crystal, space group, case, method, result
hexagonal GaAl2N3, P63mc, "point defect V_Al^0 (site 2 of 2), periodic cell with 48 atoms", revTPSS, total spin magnetic moment of the cell 3 μ_B; largest local magnetic moment (spin contribution) 0.468 μ_B
monoclinic NbMnGe4, C2/m, -, MACE-MPA-0 (machine-learned potential), atomic volume 16 Å3/atom